Calculated properties

HLE16 run on InAlAs2(11-20) surface (No. 156), 8.3-Å-thick slab finished: ionization energy = 6.49 eV
HSE06 run on La3ScO6(010) surface (No. 38), 14.0-Å-thick slab (remark: doubtful: the cell's symmetry or starting geometry may have kept it from a lower structure) finished: ionization energy = 5.33 eV
HSE06 run on SrCa4S5(100) surface (No. 12), 17.5-Å-thick slab finished: ionization energy = 4.97 eV
r2SCAN+D3(BJ)-ATM run on MgIn2Po4 (I-42m), (101) surface, 17.1 Å film finished: ionization energy = 5.13 eV
PBEsol run on Mg2Si (Pnma), (010) surface, 4.2 Å film finished: ionization energy = 3.56 eV
r2SCAN+rVV10 run on SnSi3 (Imm2), (010) surface, 19.8 Å film, hydrogen-capped finished: ionization energy = 4.39 eV
LDA run on RbZnI3(001) surface (No. 12), 5.8-Å-thick slab finished: ionization energy = 6.02 eV
r2SCAN run on LiCaGaN2(010) surface (No. 14), 10.3-Å-thick slab finished: ionization energy = 4.01 eV
PBEsol+D3(BJ) run on InAsS3, sheet finished: ionization energy = 5.88 eV
HSE06 run on rubidium hexafluorobismuthate(11-20) surface (No. 148), 3.9-Å-thick slab finished: ionization energy = 11.28 eV
SCAN+rVV10 run on Sn2PtS4Se2, V_S (q = 0) (site 2 of 4) in a sheet, 27-site supercell (remark: doubtful) finished: ionization energy = 5.56 eV
HSE06 run on NaNpCO5(100) surface (No. 31), 9.7-Å-thick slab finished: ionization energy = 3.01 eV
v2-sregTM run on CoSeS(001) surface (No. 198), 5.6-Å-thick slab finished: ionization energy = 5.03 eV
HSE06 run on Rb2LiRhBr6 (P-3m1), (11-20) surface, 10.9 Å film finished: ionization energy = 6.80 eV
r2SCAN run on SrAgBi(11-20) surface (No. 186), 9.8-Å-thick slab finished: ionization energy = 3.61 eV
PBEsol run on Sn2HfF8, Ga_Sn in a sheet, substituted fraction x = 1/8 (remark: doubtful) finished: ionization energy = 5.01 eV